{"compound": "iron ruthenium aluminum silicide (Fe2Ru2AlSi3)", "space_group": "#224", "method": "r2SCAN", "bulk elastic modulus [GPa]": 260}
{"compound": "Nb2CH", "space_group": "R-3m", "method": "r2SCAN", "bulk elastic modulus [GPa]": 240}
{"compound": "hafnium zirconium nitride (HfZr5N8)", "space_group": "#8", "method": "r2SCAN", "bulk elastic modulus [GPa]": 237}
{"compound": "thallium copper zirconium selenide (TlCuZrSe3)", "space_group": "#63", "method": "r2SCAN", "bulk elastic modulus [GPa]": 41}
{"compound": "Lu4Sc9Si2S11", "space_group": "#2", "method": "r2SCAN", "bulk elastic modulus [GPa]": 97}
{"compound": "LiAlW2Si3N8", "space_group": "#194", "method": "r2SCAN", "bulk elastic modulus [GPa]": 159}
{"compound": "scandium tungsten carbide (ScWC2)", "space_group": "#141", "method": "PBEsol", "bulk elastic modulus [GPa]": 285}
{"compound": "cesium tin phosphide (Cs2SnP2)", "space_group": "#72", "method": "r2SCAN", "bulk elastic modulus [GPa]": 19}
{"compound": "HfZr7O12S4", "space_group": "#4", "method": "r2SCAN", "bulk elastic modulus [GPa]": 197}
{"compound": "LiAgSn2Si3As6", "space_group": "#23", "method": "r2SCAN+rVV10", "bulk elastic modulus [GPa]": 38}
{"compound": "gold tantalum telluride (Au3TaTe4)", "space_group": "#215", "method": "r2SCAN+rVV10", "bulk elastic modulus [GPa]": 32}
{"compound": "intermetallic FeIr", "space_group": "#221", "method": "r2SCAN", "bulk elastic modulus [GPa]": 258}
{"compound": "TiTaB2", "space_group": "Pmmm", "method": "r2SCAN", "bulk elastic modulus [GPa]": 247}
{"compound": "Ag2Zn2GeSiTe6", "space_group": "#1", "method": "r2SCAN", "bulk elastic modulus [GPa]": 30}
{"compound": "strontium tungsten oxide (SrW2O6)", "space_group": "#60", "method": "r2SCAN+U", "bulk elastic modulus [GPa]": 124}
{"compound": "SiTe2", "space_group": "#166", "method": "r2SCAN+D4", "bulk elastic modulus [GPa]": 28}
{"compound": "CaLaH3F2", "space_group": "#115", "method": "PBEsol", "bulk elastic modulus [GPa]": 83}
{"compound": "copper tantalum niobium oxide (Cu2TaNbO6)", "space_group": "#12", "method": "r2SCAN+U", "bulk elastic modulus [GPa]": 57}
{"compound": "Cs5SnAs2P", "space_group": "#14", "method": "r2SCAN+rVV10", "bulk elastic modulus [GPa]": 18}
{"compound": "InSbSe", "space_group": "#10", "method": "r2SCAN+rVV10", "bulk elastic modulus [GPa]": 29}
{"compound": "potassium tantalum arsenide (K3Ta2As)", "space_group": "#63", "method": "r2SCAN", "bulk elastic modulus [GPa]": 13}
{"compound": "Zr2SiN4", "space_group": "#227", "method": "r2SCAN", "bulk elastic modulus [GPa]": 240}
{"compound": "Ca6N3IBr2", "space_group": "#164", "method": "r2SCAN", "bulk elastic modulus [GPa]": 59}